BaFe2PAs (I4mm, No. 107), under biaxial strain of -3% in the (110) plane
functional: PET-MAD-S 1.6 (machine-learned potential)
mean atomic volume: 17.9 Å³/atom

zinc-blende SiGe
functional: GFN1-xTB (tight binding)
mean atomic volume: 23.1 Å³/atom